First-principles data

Calculations on a (001) thin film of GeO2 (thickness: approx. 9 Å) with GGA-PBE yield a computed band gap of 0.50 eV.
With GGA-PBE, we obtain for the (110) surface of TiRuNiAl (P4mm) (10.7 Å film) (remark: doubtful: it includes the strain energy of another functional's geometry) a surface energy σ of 1.83 J m-2.